β-MgCl2 (P-3m1), +0.5% biaxial strain in the (0001) plane | rVV10 | calculated lowest direct bandgap: 5.034 eV; vs lab value: unstrained MgCl2 (R-3m): band gap = 9.2 eV
AlAsGa₂Sb₂ (Imm2, No. 44), +1.5% shear strain between [001] and [100] | GGA-PBEsol (remark: doubtful: the gap is so narrow that the bands may be crossed or inverted) | calculated lowest direct bandgap: 0.036 eV